Calculated properties

HfZrIr2As2 [P-4m2] by r²SCAN+rVV10 => hole mass (harmonic mean over directions) 0.145 m_e
Zn4HgTe5 [R3m] by r2SCAN => hole mass (harmonic mean over directions) 0.237 m_e
Mg4ZnO5 [Immm] by PBEsol => hole mass (harmonic mean over directions) 2.123 m_e, shear modulus (Hill average) 112.2 GPa, Young's modulus (Hill average) 274.6 GPa, Poisson's ratio (Hill average) 0.224, longitudinal speed of sound in a polycrystal 8.588 km/s
CsBeSb [P-6m2] by r2SCAN => hole mass (harmonic mean over directions) 0.298 m_e
NaLiTe [P4/nmm] by PBEsol (remark: doubtful) => hole mass (harmonic mean over directions) 0.459 m_e
CaInO2I [C2/m] by r2SCAN => hole mass (harmonic mean over directions) 0.962 m_e
Pb3Sn2SeTe4 [R-3m] by TM (remark: doubtful: the gap is so narrow that the bands may be inverted) => hole mass (harmonic mean over directions) 0.086 m_e
Y2ScCu3O6 [C2/m] by HLE17 (remark: doubtful) => hole mass (harmonic mean over directions) 5.530 m_e
Mg2SnGeO6 [C2/m] by r2SCAN (remark: doubtful) => hole mass (harmonic mean over directions) 1.966 m_e
KRb2BP2 [I4/mmm] by TASK (remark: doubtful) => hole mass (harmonic mean over directions) 1.439 m_e
K3SbTe4 [I-43m] by mBJ => hole mass (harmonic mean over directions) 1.085 m_e
magnesium gallium selenide (MgGa2Se4) [Fd-3m] by SCAN (remark: doubtful) => hole mass (harmonic mean over directions) 0.663 m_e
GeSi4C5 [I-4m2] by PBEsol (remark: doubtful) => hole mass (harmonic mean over directions) 0.470 m_e
AuBiO4 [I-4] by HLE16 (remark: doubtful) => hole mass (harmonic mean over directions) 2.850 m_e
LiScIrP [F-43m] by r2SCAN => hole mass (harmonic mean over directions) 0.260 m_e
RbSiH2 [C2] by r2SCAN => hole mass (harmonic mean over directions) 2.245 m_e
Ge2BiGaSe5 [Cm] by TASK => hole mass (harmonic mean over directions) 0.400 m_e
SnZrSiGeO7 [P1] by optB88-vdW (remark: doubtful) => hole mass (harmonic mean over directions) 2.056 m_e
Rb2NbSeBr3F2 [Fmm2] by r2SCAN (remark: doubtful) => hole mass (harmonic mean over directions) 1.326 m_e
MgBiO3 [R-3] by BEEF-vdW => hole mass (harmonic mean over directions) 1.821 m_e, shear modulus (Hill average) 63.27 GPa, Young's modulus (Hill average) 159.3 GPa, elastic constant C11 208.7 GPa, elastic constant C12 74.10 GPa
Sr4O2I3Br [Cm] by WC (remark: doubtful) => hole mass (harmonic mean over directions) 1.074 m_e
Na5CuO4 [C2/m] by r²SCAN-L (remark: doubtful) => hole mass (harmonic mean over directions) 7.965 m_e
MgCdSn2P4 [I-4] by HISS => hole mass (harmonic mean over directions) 0.320 m_e, shear modulus (Hill average) 34.21 GPa, Young's modulus (Hill average) 88.23 GPa, highest zone-centre vibration of the computed cell 375.0 cm⁻¹, energy of mixing from CdSnP2 and MgSnP2 in the I-42d structure -1.004 meV/atom, Poisson's ratio (Hill average) 0.289
Mg2HgZnTe4 [Pmm2] by r²SCAN+rVV10 => hole mass (harmonic mean over directions) 0.320 m_e